Calculated properties

compound & case & functional & remark & binding energy offset of the zinc 2p3/2 photoemission peak from the substrate's own peak [eV] \\
\hline
bare amorphous InGaZnO4 & surface Zn atom (bonded to 4 O; 1.4 Å below the adsorbate-free surface's top heavy atom) beside reacted SiH2I2 (split into H2ISi (on O) and I (on Zn)), coverage 0.86 per nm² & PBEsol ΔSCF on r2SCAN+rVV10 geometries & its lab check passed, but had no case like this; one small patch, and a learned potential made the glass; other products may be lower & 0.19 \\